Calculated properties

compound, space group, system, method, remark, highest zone-center phonon frequency [cm-1]
rhombohedral GaYH6, No. 166, "(0001) biaxial strain, ε = +2%", PET-OMAD-S (machine-learned potential), without LO-TO splitting, 1547
orthorhombic Tl2H2I3Br, No. 42, -, DFT-PBEsol, without LO-TO splitting, 1127
tetragonal Ta2CO, No. 123, in the unit cell of Zr2CO, DFT-HSE06, without LO-TO splitting, 427
rhombohedral Au2LaRbBr6, No. 146, -, MACE-MPA-0 (machine-learned potential), without LO-TO splitting, 157